Computed values

Q: What does B3LYP-D4/C-PCM with 12 explicit outer waters give for aqueous-phase [Co(C$_6$H$_6$O$_7$)(H$_2$O)$_3$]+ (octahedral, singlet, ligand bound by 1 alcohol OH and 2 carboxyl O, protonated at carboxyl O and coordinated alcohol O; ligand, in any protonation state: citrate) (remark: a species may have a lower form)?
A: The mean coordination bond length ⟨Co–O(carboxyl)⟩ is 1.889 angstrom, the mean interatomic distance from Co to the ligand's alcoholic OH is 1.901 angstrom, the average Co–O$_w$ bond distance is 1.923 angstrom, the number of solute–outer water hydrogen bonds with the solute as donor is 8 and the no. of H-bonds accepted from outer H₂O is 3.